Simulation summary

Calculations on trigonal ordered WSSe0.5Te0.5 in P3m1, #156 with r2SCAN+rVV10 yield an a-axis length of 3.284 Å and a unit-cell parameter c of 26.26 Å.